First-principles data

Compound & Symmetry & Method & Remark & Hole effective mass (harmonic mean over directions) [m0] \\
\hline
ZnSr$_{2}$O$_{2}$I$_{2}$ & C2/m & LDA & doubtful & 0.717 \\